First-principles data

Calculations on the reaction Al* + F* + CH3COOH(g) → Al(CH3COO)* + HF(g) at the added Al atom (originally bonded to 5 F) on α-AlF$_{3}$(01$\bar{1}$2) with one extra AlF$_{3}$ formula unit (periodic surface cell, 1.92 nm² in area) with rev-vdW-DF2//r²SCAN+rVV10 (remark: not checked against measurements; a state may be metastable) yield a ΔE$_{uptake}$ of the ligand of -0.47 eV.

Calculations on the reaction CrCl* + F* + HCl(g) → CrCl2* + HF(g) at a top Cr atom (originally bonded to 5 F) on CrF$_{3}$(01$\bar{1}$2) slab at its fivefold-coordinated site (periodic surface cell, 1.27 nm² in area) with RPBE//r²SCAN+rVV10 (remark: not checked against measurements; a state may be metastable) yield a ΔE$_{uptake}$ of the ligand of 0.41 eV.

With ωB97M-V//r²SCAN+rVV10, we obtain for the reaction Zr(C2H5)3* + F* + C2H6(g) → Zr(C2H5)4* + HF(g) at a top Zr atom (originally bonded to 6 F) on β-ZrF4(-111) (1.80 nm² cell) (remark: not checked against measurements) a ΔE$_{uptake}$ of the ligand of 2.84 eV.

Calculations on the reaction Zr* + F* + HCl(g) → ZrCl* + HF(g) at a top Zr atom (originally bonded to 6 F; already out on the surface, 6.4 Å from its lattice site) on fluorinated monoclinic ZrO2(-111), with 18.0 F per nm² (in a rebuilt form of the surface, 1.33 nm² cell) with HSE06-D3(BJ)//r²SCAN+rVV10 (remark: not checked against measurements; the surface has many rebuilt forms, and lower ones may exist; the surface is metastable, as it has a lower form) yield a ΔE$_{uptake}$ of the ligand of 0.15 eV.

With r²SCAN+rVV10, we obtain for the reaction Ga* + F* + HI(g) → GaI* + HF(g) at a top Ga atom (originally bonded to 3 N and 3 F) on GaN(0001) at θ(F) = 0.75 ML with respect to top-layer Ga (periodic surface cell, 1.40 nm² in area) (remark: not checked against measurements; the polar slab has an unscreened field) a ΔE$_{uptake}$ of the ligand of -0.87 eV.

Calculations on the reaction YCl3* + CO(g) → YCl3(CO)* at a top Y atom (originally bonded to 5 O) on bare bixbyite Y$_{2}$O$_{3}$(111) surface (periodic surface cell, 1.94 nm² in area) with RPBE//r²SCAN+rVV10 (remark: not checked against measurements; a state may be metastable) yield a ΔE$_{uptake}$ of the ligand of 0.23 eV.

With ωB97M-V//r²SCAN+rVV10, we obtain for the reaction La(OiPr)2* + F* + iPrOH(g) → La(OiPr)3* + HF(g) at a top La atom (originally bonded to 9 F) on (0001) surface of LaF$_{3}$ (periodic surface cell, 1.33 nm² in area) (remark: not checked against measurements) a ΔE$_{uptake}$ of the ligand of 0.38 eV.

Calculations on the reaction Sn(C2H5)2* + F* + C2H6(g) → Sn(C2H5)3* + HF(g) at a top Sn atom (originally bonded to 6 F) on SnF4(001) (1.65 nm² cell) with RPBE//r²SCAN+rVV10 (remark: not checked against measurements; a state may be metastable) yield a ΔE$_{uptake}$ of the ligand of 0.29 eV.